In2 Pd1 Rh3 Y2 (No. 156), neutral Pd_{Y} center (next to 6 In, 1 Pd and 7 Rh), supercell size: 32 atoms, reference: pure elements
functional: PET-MAD-S 1.6 (machine-learned potential)
formation energy: 2.6 eV